Calculated properties

r2SCAN+rVV10//rev-vdW-DF2 gives SiCl2OCH(CH2N(CH3)2)(CH3)* → SiClOCH(CH2N(CH3)2)(CH3)* + Cl* on the Ni-terminated δ-Ni2Si(100) surface (b < a < c) (remark: not checked against measurements) a reaction energy (each species adsorbed separately) of -0.11 eV.
r2SCAN+rVV10//rev-vdW-DF2 predicts that the reaction Ru(C2H5)Cp(CO)2* → RuCp(CO)2* + C2H5* on Ru(10-15) (remark: this method puts whole depositions too far uphill) has a reaction energy (each species adsorbed separately) of -1.86 eV.
r2SCAN+rVV10//rev-vdW-DF2 gives the reaction CH4* → CH3* + H* on Mo(111) (remark: not checked against measurements) a reaction energy (each species adsorbed separately) of -0.49 eV.
rev-vdW-DF2//r2SCAN+rVV10 predicts that the reaction SnH2* → Sn* + H2(g) (elimination from an adsorbed fragment; the group's H leaves with one of its own H atoms) bridging neighbouring atoms of two dimers in one row (Si and Si) on (001)-(2×1) surface of Si, clean away from the reaction site (A = 2.36 nm² per surface cell) (remark: not checked against measurements; a state with two lone dangling bonds may have a lower, spin-polarized form) has a reaction energy (to the separated products) of -0.05 eV, a reaction energy (to the adsorbed products, before desorption) of -0.13 eV and a desorption energy of the gaseous product of 0.08 eV.
rev-vdW-DF2 predicts that the reaction SiF* + H* → HF* + Si* on Si-terminated IrSi(011) (axes b < a < c) (remark: not checked against measurements) has a reaction energy (each species adsorbed separately) of 1.47 eV.
rev-vdW-DF2 gives the dissociation step *Al(CH2CHCH2)(CH3)2 → *Al(CH2CHCH2)(CH3) + *CH3 on the (110) facet of NiAl terminated by both Al and Ni (remark: this method puts whole depositions too far uphill) a reaction energy (each species adsorbed separately) of 0.11 eV.
rev-vdW-DF2//r2SCAN+rVV10 gives the reaction HfCl4 → HfCl3* + Cl* (dissociative adsorption) on amorphous HfO2 with no terminating surface groups (in-plane supercell area of 1.19 nm²) (remark: not checked against measurements; one patch of a glass that a learned potential made) a reaction energy (from the separated reactants to the product) of -2.20 eV and a reaction energy (from the separated reactants to the product, at the best site found) of -3.26 eV.
ωB97M-V//r2SCAN+rVV10 predicts that the reaction O-[C8H11O2Si]* + Hf(NMe2)4 → O-Hf(NMe2)3* + [C8H11O2Si]NMe2 (Hf(NMe2)4 = tetrakis(dimethylamido)hafnium) at a full inhibitor layer of trimethoxy(phenyl)silane (bound by SiPh(OMe)3 + H* → SiC8H11O2* + CH4O; 2.1 per nm²), less one molecule per cell, on amorphous SiO2 surface with an OH density of 4.1 nm⁻² (A = 1.45 nm² per cell) (remark: not checked against measurements; one patch of a glass that a learned potential made; the reference layer relaxed to a lower form; the slab has a lower form) has a reaction energy (from the separated reactants to the adsorbed products) of -0.60 eV and a reaction energy (from the separated reactants to the separated products) of -0.11 eV.